Calculated properties

[r2SCAN+rVV10] amorphous SiO2 with 4.1 OH nm⁻² after the reaction O-H* + MoO2Br2 → O-MoO2Br* + HBr, H2 adsorbed, 1.45 nm² surface unit cell (remark: one patch of a glass that a learned potential made; the slab has a lower form): smallest adsorbate–substrate H–H separation = 2.07 Å, net Bader charge of the adsorbed molecule = 0.01 e